{"formula": "dimanganese boride", "sg": "#63", "xc": "r2SCAN", "E_form [eV per atom]": -0.28, "expt.": "Mn2B (tetragonal, I4/mcm): formation enthalpy -91.6 kJ/mol (298 K)"}
{"formula": "thallium yttrium oxide (TlYO2)", "sg": "#166", "xc": "r2SCAN", "ρ [g/cc]": 8.00, "decomposition energy (negative if stable) [meV/atom]": 103, "cohesive energy E_c [eV per atom]": 5.54}
{"formula": "lead disulfide", "sg": "#164", "xc": "G0W0 with spin-orbit coupling", "calculated bandgap [eV]": 0.80}
{"formula": "Fe3Pd intermetallic", "sg": "#225", "xc": "r2SCAN", "magnetization M [μB/atom]": 2.31}
{"formula": "Cu5Be2B5Te12", "sg": "I-4", "xc": "r²SCAN+rVV10", "ρ [g/cc]": 6.15, "decomposition energy (negative if stable) [meV/atom]": 126, "cohesive energy E_c [eV per atom]": 3.71}
{"formula": "potassium magnesium iodide (K6MgI8)", "sg": "#225", "xc": "r²SCAN+rVV10", "G [GPa]": 7, "elastic modulus [GPa]": 18}
{"formula": "KSc4SbAs2Te2", "sg": "#166", "xc": "r2SCAN", "ρ [g/cc]": 4.81, "decomposition energy (negative if stable) [meV/atom]": 40, "cohesive energy E_c [eV per atom]": 4.39, "density of states at the Fermi level [per eV per atom]": 0.13}
{"formula": "Ba2Si5N8", "sg": "#31", "case": "(101)-oriented surface", "xc": "r2SCAN", "remark": "perhaps lowered by a distortion", "surface energy per unit area [J/m²]": 1.78}
{"formula": "CuHfNSe", "sg": "#166", "xc": "HSE06", "calculated bandgap [eV]": 1.16}
{"formula": "BaTh2W6Si6C3", "sg": "#123", "xc": "r2SCAN", "K_0 [GPa]": 183}
{"formula": "barium lead zirconium oxide (BaPbZr2O6)", "sg": "#146", "xc": "r2SCAN", "r2SCAN high-frequency relative permittivity": 5.00}
{"formula": "Ti2Ge3Si", "sg": "#51", "case": "(112)-oriented surface", "xc": "r2SCAN", "work function [eV]": 4.41}
{"formula": "LiCa6Mg4ScS12", "sg": "#5", "case": "(132)-oriented surface", "xc": "r²SCAN+rVV10", "surface energy per unit area [J/m²]": 0.62}
{"formula": "Al2SiSe", "sg": "Pna21", "case": "(001) surface", "xc": "r2SCAN", "remark": "may be polar", "surface energy per unit area [J/m²]": 0.71}
{"formula": "Nd3AsSe3", "sg": "#161", "case": "face: (1 0 0)", "xc": "a search for surface states (r²SCAN+rVV10)", "remark": "4f levels left out", "calculated combined extension of occupied and unoccupied surface states into the gap [eV]": 0.41, "calculated extent of occupied surface states into the band gap [eV]": 0.41, "calculated in-gap extent of unoccupied surface states below the bulk CBM [eV]": 0.00}
{"formula": "Ra3BaSrO(O2)4", "sg": "#129", "case": "(001)-oriented surface", "xc": "HSE06, with the vacuum from r²SCAN", "HSE06 ionization potential of the most stable surface [eV]": 5.11}